Computed values

PBE run on orthorhombic GeSiW in Cmcm, No. 63, (010) surface plane, t_film = 12.1 Å finished: N(E) within ~0.2 eV of EF = 0.527 states/eV per atom
r²SCAN run on C54-titanium disilicide finished: N(E) within ~0.2 eV of EF = 0.346 states/eV per atom
r²SCAN run on CoAl5, (001) film, about 13 Å thick ({111} on the underlying cubic axes) finished: N(E) within ~0.2 eV of EF = 0.504 states/eV per atom
r²SCAN run on hexagonal Hf₅N₆Zr in P6̄2m, No. 189, (101̄0) surface plane, t_film = 14.2 Å finished: N(E) within ~0.2 eV of EF = 0.427 states/eV per atom
PBE run on orthorhombic AsNb₆P₅ in Imm2, No. 44, (010) surface plane, t_film = 5.0 Å finished: N(E) within ~0.2 eV of EF = 0.813 states/eV per atom
LDA run on monoclinic NbPdS₆Ta in Cm, No. 8, free-standing 2D crystal, layer number N = 1 finished: N(E) within ~0.2 eV of EF = 0.152 states/eV per atom
PBE run on CsCl-type MnV, (110) surface plane, t_film = 4.0 Å (remark: doubtful) finished: N(E) within ~0.2 eV of EF = 1.212 states/eV per atom
PBEsol run on orthorhombic Co₂CuPt in Pmmm, No. 47 finished: N(E) within ~0.2 eV of EF = 1.092 states/eV per atom, ⟨vF⟩ = 2.710 10⁵ m/s, DOS spin polarization near EF = -69.96 %, largest atomic spin magnetic moment = 1.690 μB
PBE run on HfWO4 in Cmmm finished: N(E) within ~0.2 eV of EF = 0.763 states/eV per atom, Hill shear modulus = 78.19 GPa, Hill Young's modulus EH = 210.6 GPa, ν_VRH = 0.347, polycrystalline longitudinal sound velocity = 5.873 km s⁻¹, polycrystalline transverse sound velocity = 2.845 km s⁻¹
LDA run on MoB4 in Immm, (110) surface, 7.6 Å film finished: N(E) within ~0.2 eV of EF = 0.265 states/eV per atom
PBE+D3(BJ) run on hexagonal vanadium disulfide in P6₃/mmc, No. 194, free-standing 2D crystal, layer number N = 1 finished: N(E) within ~0.2 eV of EF = 0.342 states/eV per atom, DOS spin polarization near EF = -8.47 %, largest atomic spin magnetic moment = 0.868 μB
PW91 run on LiNiCdIn in F-43m finished: N(E) within ~0.2 eV of EF = 0.391 states/eV per atom, ⟨vF⟩ = 8.497 10⁵ m/s
PBEsol run on cubic actinium dihydride in Fm3̄m, No. 225, (111) surface plane, t_film = 10.1 Å finished: N(E) within ~0.2 eV of EF = 0.205 states/eV per atom
PBE run on fluorite-type Al₂Cu finished: N(E) within ~0.2 eV of EF = 0.287 states/eV per atom, ⟨vF⟩ = 11.38 10⁵ m/s
PBEsol run on orthorhombic PtSi₂Zr in Pmn2₁, No. 31, (010) surface plane, t_film = 11.5 Å finished: N(E) within ~0.2 eV of EF = 0.474 states/eV per atom
PBEsol run on CuPt-ordered GaInSb₂ (remark: doubtful) finished: N(E) within ~0.2 eV of EF = 0.027 states/eV per atom
RPBE+D3 run on AuCuSn₂, (101̄0) thin film, thickness ≈ 7 Å, Sb substituted for the outermost Sn finished: N(E) within ~0.2 eV of EF = 0.411 states/eV per atom
LDA run on tetragonal C₂TiV in P4/mmm, No. 123 finished: N(E) within ~0.2 eV of EF = 0.409 states/eV per atom, ⟨vF⟩ = 4.471 10⁵ m/s
rev-vdW-DF2 run on TiPtSe3Te in Cm, sheet, 1 layer (remark: doubtful) finished: N(E) within ~0.2 eV of EF = 0.213 states/eV per atom
PBEsol run on PtNiGe2, (010) film, about 11 Å thick (on the ordered crystal's own axes), with Al for the outermost Ge (remark: doubtful) finished: N(E) within ~0.2 eV of EF = 0.405 states/eV per atom
PBE run on CoNi2Si6 in Immm, (100) surface, 3.8 Å film (remark: doubtful) finished: N(E) within ~0.2 eV of EF = 0.346 states/eV per atom
PBE run on L12 Fe₃Ga in Pm3̄m, No. 221 finished: N(E) within ~0.2 eV of EF = 0.428 states/eV per atom, ⟨vF⟩ = 2.880 10⁵ m/s, DOS spin polarization near EF = -39.82 %, largest atomic spin magnetic moment = 2.358 μB; vs measured: Fe3Ga (Fm-3m): ordered moment 1.5 μB (for Fe, 298 K, site A)
PBEsol run on trigonal C₃Ta₂Zr in P3̄m1, No. 164, (101̄0) surface plane, t_film = 11.0 Å finished: N(E) within ~0.2 eV of EF = 0.285 states/eV per atom
LDA run on B2 rhodium aluminide in Pm3̄m, No. 221, (110) surface plane, t_film = 10.6 Å finished: N(E) within ~0.2 eV of EF = 0.375 states/eV per atom
r²SCAN run on orthorhombic Ge₂MoSi₂Ti in F222, No. 22, (110) surface plane, t_film = 4.2 Å finished: N(E) within ~0.2 eV of EF = 0.498 states/eV per atom
PBE run on monoclinic rhodium silicide in P2₁/c, No. 14, (001) surface plane, t_film = 5.1 Å finished: N(E) within ~0.2 eV of EF = 0.457 states/eV per atom
PBE run on orthorhombic CoFeNi in Imm2, No. 44, (010) surface plane, t_film = 7.0 Å finished: N(E) within ~0.2 eV of EF = 1.145 states/eV per atom, DOS spin polarization near EF = -72.41 %, largest atomic spin magnetic moment = 2.935 μB
PBEsol run on Ti in P6/mmm, (10-10) surface, 18.5 Å film finished: N(E) within ~0.2 eV of EF = 1.161 states/eV per atom
PBE run on rhombohedral COV₂ in R3̄m, No. 166, (112̄0) surface plane, t_film = 7.3 Å finished: N(E) within ~0.2 eV of EF = 0.840 states/eV per atom
PBE run on cubic iron monoaluminide in Pm3̄m, No. 221, (110) surface plane, t_film = 8.1 Å finished: N(E) within ~0.2 eV of EF = 0.950 states/eV per atom, DOS spin polarization near EF = -56.36 %, largest atomic spin magnetic moment = 2.100 μB
PBE+rVV10L run on In in P63/mmc, (10-10) surface, 8.6 Å film finished: N(E) within ~0.2 eV of EF = 0.512 states/eV per atom
r²SCAN run on monoclinic GeMo₂Si₅V in Cm, No. 8 finished: N(E) within ~0.2 eV of EF = 0.324 states/eV per atom